First-principles data

Task: estimate the r²SCAN+U result for K₂NpO₁₂W₃ (R3̄m).
Answer: total magnetic moment per atom 0.00 μB per atom

Q: What does DFT-r2SCAN give for O₈Ta₂U (C2/m)?
A: The energy offset between the first and second valence bands is 0.05 eV.

Q: What does DFT-r2SCAN give for KTl3F6 (P21/c)?
A: The energy offset between the first and second valence bands is 0.00 eV.

Task: estimate the DFT-r2SCAN result for Cu₈Mg₃Sc (R3m).
Answer: CIELAB lightness L* 86, CIELAB a* 1, CIELAB b* (+ yellow, − blue) 8 and colour coordinate C* (CIELAB) 8

Task: estimate the r²SCAN+rVV10 result for AgSb₄Y₂ (P4̄m2).
Answer: density of states at the Fermi energy including spin-orbit interaction 0.40 per eV per atom

Task: estimate the r²SCAN+rVV10 result for BaPdPuSe₃ (Cmcm).
Answer: total magnetic moment per atom 0.00 μB per atom

Task: estimate the DFT-r2SCAN result for MoVW₂ (F4̄3m).
Answer: abs. cross section per particle volume (small sphere in water, 400–700 nm) 11 μm²/μm³ and abs. cross section per particle volume (small sphere in water, 700–1350 nm) 4.0 μm²/μm³

Q: What does r²SCAN+rVV10 give for La₄NRu (C2/m)?
A: The d ln M/d ln V is -7.80 and the bulk modulus under hydrostatic loading is 31.8 GPa.

Q: What does DFT-r2SCAN give for AgSiY (P6̄2m) (remark: metallic, and in good metals electrons carry most of the heat)?
A: The K/G is 1.58, the longitudinal sound velocity is 5.29 km s⁻¹, the transverse wave speed c_T is 3.10 km s⁻¹, the average elastic wave velocity v_m is 3.43 km s⁻¹, the Debye temperature (Θ_D) is 377 K and the minimum lattice thermal conductivity is 0.87 W/(m K).

Q: What does r²SCAN + SOC give for BrFr₃H₂ (P3̄m1)?
A: The VB spin splitting is 0.00 meV, the spin-splitting parameter α of the valence band is 0.00 eV Å, the conduction band spin-splitting energy is 0.00 meV and the spin-splitting parameter α of the conduction band is 0.00 eV Å.

Task: estimate the DFT-r2SCAN result for AgCa₆Pt₅ (Cmmm).
Answer: shortest Ca–Pt distance 2.97 angstrom and shortest Ca–Ag distance 3.07 angstrom

Q: What does DFT-r2SCAN give for NiPdRhSc (Pmmm)?
A: The unscreened free-carrier plasma energy ħω_p is 4.94 eV, the minimum unscreened ħω_p over polarizations is 4.76 eV, the lowest plasmon frequency is 10.10 eV, the solar absorptivity of the opaque material is 42 %, the T_lum (film thickness 10 nm) is 17 % and the width of the hyperbolic region is 0.00 eV.

Task: estimate the r²SCAN+rVV10 result for CeSe₃Yb (Cmcm).
Answer: ε_2 at 3 eV excluding the intraband (Drude) term 4.2 and ε_2 at 5 eV excluding the intraband (Drude) term 9.3

Task: estimate the DFT-HSE06 result for La4O4BrCl3 (P4mm).
Answer: calculated smallest valence-to-conduction band separation at the same k-point 5.55 eV and calculated band gap in the presence of spin-orbit coupling 5.47 eV

Q: What does DFT-r2SCAN give for AlAu₄Mg₂Sr (R3̄m)?
A: The EFG tensor eigenvalue V_zz for Sr is -0.02 ×10²¹ V/m², the EFG tensor eigenvalue V_zz for Mg is 1.07 ×10²¹ V/m², the asymmetry parameter η of the Mg EFG tensor is 0.00, the magnitude of e²qQ/h at the Mg site is 5.14 MHz, the highest NQR transition frequency for Mg is 1.54 MHz and the EFG tensor eigenvalue V_zz for Al is 0.52 ×10²¹ V/m².

Q: What does DFT-r2SCAN give for CoRhS₄ (P2₁/c)?
A: The Drude plasma energy ħΩ_p is 1.92 eV, the rms band velocity at the Fermi level is 3.04 ×10⁵ m/s, the product of resistivity and mean free path is 49.5 ×10⁻¹⁶ Ω m², the lowest Drude plasma frequency is 1.88 eV, the maximum plasma energy ħω_p is 1.99 eV and the resistivity–mean free path product along the best axis is 42.2 ×10⁻¹⁶ Ω m².

Q: What does DFT-r2SCAN give for Al₂Zn (Pnma)?
A: The unscreened free-carrier plasma energy ħω_p is 11.08 eV, the minimum unscreened ħω_p over polarizations is 10.79 eV, the lowest plasmon frequency is 15.54 eV, the quasi-static Q_LSPR (−ε_1/ε_2) at 633 nm is 0.74, the solar absorptivity of the opaque material is 12 % and the T_lum (film thickness 10 nm) is 7 %.

Q: What does r²SCAN + SOC give for BaCeCl₈Cu₂ (P3̄)?
A: The VB spin splitting is 0.00 meV, the spin-splitting parameter α of the valence band is 0.00 eV Å, the conduction band spin-splitting energy is 0.00 meV and the spin-splitting parameter α of the conduction band is 0.00 eV Å.

Task: estimate the DFT-r2SCAN result for BNiV (Cmcm).
Answer: CIELAB lightness L* 80, CIELAB a* -1, CIELAB b* (+ yellow, − blue) -2 and colour coordinate C* (CIELAB) 2

Q: What does r²SCAN+rVV10 give for AlLiRb₂Sb₂ (Ibam)?
A: The centre of gravity of the occupied Sb 5p states with respect to the top of the valence band is -1.47 eV.

Task: estimate the DFT-r2SCAN result for LaScY (P4/nmm).
Answer: Drude plasma energy ħΩ_p 2.59 eV, rms band velocity at the Fermi level 2.42 ×10⁵ m/s, product of resistivity and mean free path 20.1 ×10⁻¹⁶ Ω m², lowest Drude plasma frequency 1.06 eV, maximum plasma energy ħω_p 3.08 eV and resistivity–mean free path product along the best axis 14.2 ×10⁻¹⁶ Ω m²

Task: estimate the r²SCAN+rVV10 result for C₁₀H₁₂Cl₂N₂ (P2₁/c).
Answer: EFG tensor eigenvalue V_zz for N 2.78 ×10²¹ V/m², asymmetry parameter η of the N EFG tensor 0.12, magnitude of e²qQ/h at the N site 1.38 MHz, highest NQR transition frequency for N 1.07 MHz, EFG tensor eigenvalue V_zz for Cl -2.36 ×10²¹ V/m² and asymmetry parameter η of the Cl EFG tensor 0.20

Q: What does DFT-r2SCAN give for AsBaNi (P6₃/mmc)?
A: The average volume per atom is 23.9 Å³/atom.

Q: What does r²SCAN+rVV10 give for ordered PbTe₀.₅Se₀.₂₅S₀.₂₅ (P2/m)?
A: The energy above the hull (EAH) is 17 meV/atom, the cohesive energy (E_coh) is 3.46 eV/atom, the ρ is 8.08 g/cm3 and the energy of formation including the spin-orbit interaction is -0.460 eV/atom.